Q: What does rev-vdW-DF2//r2SCAN+rVV10 give for the reaction Mo(CO)6 → Mo(CO)5* + CO* at a full inhibitor layer of iodoethane (bound by EtI → C2H5* + I*; 1.7 per nm²), less one molecule per cell, on pristine (100) surface of TiN (A = 1.78 nm² per cell) (remark: not checked against measurements; its electronic state is in doubt)?
A: The final-state energy with products adsorbed, relative to reactants at infinite separation is -0.79 eV.

Task: estimate the transition-state theory on r2SCAN+rVV10 result for the reaction Ru(tmm)(CO)3 → Ru(tmm)(CO)2* + CO* (Ru(tmm)(CO)3 = tricarbonyl(trimethylenemethane)ruthenium) at a full inhibitor layer of benzoic acid (bound by PhCOOH → C7H5O2* + ½ H2; 1.9 per nm²) on bare Ru(0001) (1.57 nm² cell, gas at 10 Pa) (remark: not checked against measurements; from a constrained structure, not a true saddle; the inhibitors move aside, over an unknown barrier; the top is only an upper limit; the top may be a constrained point on the way into the layer; with estimated vibrations).
Answer: lg(A/s⁻¹) for the forward reaction of the adsorbed reactant, T = 250 °C 12.8, common logarithm of the forward reaction rate coefficient (per second, from the adsorbed state) at 250 °C -2.9, log10 of the reverse rate constant in s⁻¹ at 250 °C -5.7 and lg of the reactive collision probability at the surface at 250 °C -15.2

Task: estimate the rev-vdW-DF2//r2SCAN+rVV10 result for the reaction Al(iBu)3 → C12H26Al* + H* (by C-H scission; Al(iBu)3 = triisobutylaluminium) at a full inhibitor layer of butanethiol (bound by BuSH → C4H9S* + ½ H2; 6.1 per nm²), less one molecule per cell, on clean (110) facet of W (A = 1.48 nm² per cell) (remark: not checked against measurements; the reference layer relaxed to a lower form).
Answer: final-state energy with products adsorbed, relative to reactants at infinite separation 0.33 eV

Task: estimate the transition-state theory on optB88-vdW//r2SCAN+rVV10 result for H2 adsorbed on product state of O-H* + Mo(PhEt)2 → O-Mo(PhEt)(PhEt·H)* on a-TiO2 at 4.1 OH nm⁻² (cell footprint 1.46 nm², gas pressure set to 10 Pa) (remark: not checked against measurements; one patch of a glass that a learned potential made; the precursor's own reaction is doubtful).
Answer: log10 θ_mol,eq (fractional, non-reactive) at 250 °C -6.7

Task: estimate the r2SCAN+rVV10 result for HfCl4 adsorbed on a full inhibitor layer of butanethiol (bound by BuSH → C4H9S* + ½ H2; 5.6 per nm²) on clean (110) facet of Cu (A = 1.08 nm² per cell) (remark: not checked against measurements).
Answer: molecular ΔE_ads (negative for binding) -0.33 eV

Q: What does transition-state theory on r2SCAN+rVV10 give for the reaction O-H* + MoO2Cl2 → O-MoO2Cl* + HCl at a full inhibitor layer of trimethoxy(phenyl)silane (bound by SiPh(OMe)3 + H* → SiC8H11O2* + CH4O; 1.8 per nm²), less one molecule per cell, on amorphous Al2O3 surface bearing 7.2 OH groups per nm² (cell footprint 1.11 nm², gas pressure set to 10 Pa) (remark: not checked against measurements; one patch of a glass that a learned potential made; the slab has a lower form; with estimated vibrations)?
A: The lg(A/s⁻¹) for the forward reaction of the adsorbed reactant, T = 400 °C is 13.2.

Task: estimate the transition-state theory on rev-vdW-DF2//r2SCAN+rVV10 result for the reaction O-H* + Hf(OiPr)4 → O-Hf(OiPr)3* + iPrOH (Hf(OiPr)4 = tetraisopropoxohafnium) at a full inhibitor layer of (dimethylamino)trimethylsilane (bound by SiMe3(NMe2) + H* → SiC3H9* + C2H7N; 2.5 per nm²) on amorphous HfO2 surface bearing 6.7 OH groups per nm² (cell footprint 1.19 nm², gas pressure set to 10 Pa) (remark: not checked against measurements; a surface atom is drawn up, over an unknown barrier; one patch of a glass that a learned potential made; with estimated vibrations).
Answer: Arrhenius-form activation energy for release of the gaseous product from the surface at 250 °C 0.46 eV and log10[k_des(product) (s⁻¹)] at 250 °C 13.0

Q: What does transition-state theory on r2SCAN+rVV10 give for (cyclopentadienyl)tris(dimethylamido)hafnium adsorbed on pristine (100) surface of TiC (cell footprint 1.21 nm², gas pressure set to 10 Pa) (remark: not checked against measurements)?
A: The log10 θ_mol,eq (fractional, non-reactive) at 250 °C is -4.6.